## gaseous FeBr, name: iron monobromide
ωB97X-D3(BJ) results
remark: a ground state's spin is unsure
Fe-Br distance: 2.329 Å

## gaseous FeBr2(CO)2⁺, sextet, cation of: dibromodicarbonyliron
ωB97X-D3(BJ) results
remark: a ground state's spin is unsure
Fe-Br distance (center to ligand): 2.220 Å
Fe-C distance (center to ligand): 2.217 Å
Br-Fe-Br angle: 123 degrees
smallest Br-Fe-C angle: 106 degrees
largest Br-Fe-C angle: 107 degrees
C-Fe-C angle: 107 degrees